cerium hafnium oxide (CeHfO4) (space group I41/a), (112) facet by r2SCAN meta-GGA → IP 6.6 eV
Ge2TeBr2(0001) surface (space group R-3m) by r2SCAN+rVV10 → E_surf 0.1 J/m²
cesium indium aluminum fluoride (Cs2InAlF6) (space group Fm-3m) by r2SCAN meta-GGA → shear modulus μ 15 GPa, Young's modulus E 41 GPa
La2Ta2O7Cl2 (space group C2/m) by r2SCAN meta-GGA → magnetic moment per atom 0.0 μB per atom